Calculated properties

[PW91] chromium mononitride in I4/mmm, #139, (001) plane strained biaxially by +2.4%, remaining dimensions unchanged (remark: doubtful): density of states N(E) averaged over approximately EF ± 0.4 eV = 0.514 states/eV per atom
[PBEsol+D3(BJ)+U] LaMg2 in P63/mmc: density of states N(E) averaged over approximately EF ± 0.4 eV = 1.097 states/eV per atom
[PBE] MoRe2O9 in Cmmm, #65, constrained to the W2MoO9 lattice (remark: doubtful): density of states N(E) averaged over approximately EF ± 0.4 eV = 0.307 states/eV per atom
[PBE] HfTi2TaN4 in P3m1, +1.8% shear strain between [0001] and [1-100]: density of states N(E) averaged over approximately EF ± 0.4 eV = 0.380 states/eV per atom, energy relative to the unstrained structure = 1.080 meV/atom, τ_shear = 1.822 GPa
[PBE] Hf3Pt2Si3 in Cmcm: density of states N(E) averaged over approximately EF ± 0.4 eV = 0.404 states/eV per atom
[LDA] Si5C7 in Amm2, #38 (remark: doubtful): density of states N(E) averaged over approximately EF ± 0.4 eV = 0.172 states/eV per atom
[PBEsol] Ti4Zr3N7 in Immm, #71, (100) plane strained biaxially by -3%, remaining dimensions unchanged: density of states N(E) averaged over approximately EF ± 0.4 eV = 0.356 states/eV per atom
[r2SCAN+rVV10] Mn2Ca2N in P4/mmm, #123: density of states N(E) averaged over approximately EF ± 0.4 eV = 0.632 states/eV per atom
[PBEsol] ZrHfN in Pm, #6, (001) plane strained biaxially by +1.5%, remaining dimensions unchanged: density of states N(E) averaged over approximately EF ± 0.4 eV = 0.490 states/eV per atom, energy relative to the unstrained structure = 9.420 meV/atom, average in-plane stress (tensile positive) = 6.587 GPa
[TPSS] VTiHfN3 in P-3m1, #164, P-3m1 ordering, 33% unlike pairs: density of states N(E) averaged over approximately EF ± 0.4 eV = 0.512 states/eV per atom
[PBE] niobium(IV) oxide in I4/mmm, #139: density of states N(E) averaged over approximately EF ± 0.4 eV = 0.504 states/eV per atom
[PBEsol] elemental bismuth in P4/nmm, #129: density of states N(E) averaged over approximately EF ± 0.4 eV = 0.568 states/eV per atom